Computed values

Calculations on an isolated 1.82 nm thick (100) slab of Ta in Im-3m (11-atomic-layer-thick film) with PBEsol + non-self-consistent spin-orbit coupling on rescaled r²SCAN geometries yield a N(E_F) of 1.20 states/(eV atom).
With r2SCAN, we obtain for an As-vacancy defect near the Al2O3–In0.5Ga0.5As(001) (cation-terminated) interface (site bound to 2 Ga and 2 In in In0.5Ga0.5As, 4.8 Å from interface 2, where its lower cation-terminated (001) face meets Al2O3) (remark: one site in one model; shallow levels aren't counted) a charge state stable throughout the band gap of In0.5Ga0.5As of 1 e.
With LAK on r²SCAN geometries, we obtain for a Zn atom (bonded to 4 O; 3.29 Å from the defect) at interstitial H (charge +1; as a hydroxyl; nearest metals Zn at 2.3 Å, Ga at 2.4 Å, Ga at 2.7 Å, Zn at 2.8 Å and Zn at 3.2 Å) in amorphous In-Ga-Zn oxide (In:Ga:Zn = 1:1:4) (remark: such values missed their lab check; a learned potential made the glass; includes a lasting rearrangement of the glass) a C_Q(⁶⁷Zn) of 40.2 MHz.
Calculations on gaseous MoCpH(CO) (name: carbonyl(cyclopentadienyl)hydridomolybdenum) with B2GP-PLYP-D3(BJ)//ωB97X-D3(BJ) (remark: not checked against measurements; a ground state's spin is unsure) yield an adiabatic electron affinity (EA_a) of 1.38 eV and a vertical detachment energy of the anion of 1.88 eV.
Calculations on a C atom (in a molecule with no bond to the surface; bonded to 3 H and C; 3.3 Å above the adsorbate-free surface's top heavy atom) of intact adsorbed acetylacetone (enol) on (101)-oriented α-cristobalite SiO2 with surface concentrations of 2.4 × 10¹⁴ OSi(CH3)3/cm² and 2.4 × 10¹⁴ OH/cm² (adsorbate coverage of 0.61 per nm²) with HSE06 ΔSCF on r²SCAN+rVV10 geometries (remark: not checked against measurements; one of several forms of this termination; at best metastable, as a reacted form is lower) yield a C 1s XPS chemical shift vs. C bonded to 3 H and one C (1.49 Å bond to its heavy neighbor) in gaseous acetylacetone of -0.12 eV.
With r²SCAN+rVV10, we obtain for the 8-formula-unit SrTiO3 perovskite supercell with 6 Y substituted for Sr and 6 Al for Ti (one quasi-random cell, stress-free, space group Pm) (remark: not checked against measurements) a mean bond distance around Ti of 1.940 Å, a minimum first-shell bond length R_min of Ti of 1.909 Å, a CN_eff(Ti) of 6, a largest titanium shift from the ideal position of 0.02 Å and a largest oxygen shift from the ideal position of 0.58 Å.
With r2SCAN, we obtain for a defect pair of N on the O site and a H interstitial defect in monoclinic HfO2 in P21/c (charge +2, at a 3-fold site of O, C1 symmetry, atom: the defect's N, with 1 H, 1 O and 2 Hf as neighbours) a highest single-atom vibrational wavenumber with all other atoms frozen of 993 cm^-1, a single-atom vibrational frequency along the axis of intermediate stiffness with all other atoms frozen of 705 cm^-1 and a lowest principal Einstein frequency of the atom with the rest of the lattice held fixed of 545 cm^-1.
With RPBE//rev-vdW-DF2, we obtain for cyclo[C(CH2CH3)CH2CH2CH2CH] adsorbed on Ru/Si-terminated CsCl-type RuSi(110) (remark: the same calculation in rev-vdW-DF2 missed its lab check) an adsorption energy E_ads (negative = bound) of 0.56 eV and a formation energy referenced to gas-phase CH4 and H2 of 7.36 eV.